Computed values

HSE06 ΔSCF on r²SCAN+rVV10 geometries gives a surface Ge atom (bonded to 3 Ge, and to C of the adsorbate; 0.5 Å below the adsorbate-free surface's top heavy atom) beside intact adsorbed hexafluorobutadiene on bare Ge(100), with buckled dimers (p(2×2)) (coverage 0.78 per nm²) (remark: its lab check passed, but had no case like this; a 3p hole stands in for the 3d one) a core-level Ge 3d5/2 binding energy (from the vacuum level of the adsorbate-free surface, calibrated to one measured line) of 34.23 eV and a core-level Ge 3d5/2 binding-energy shift (relative to the substrate's own line) of 0.41 eV.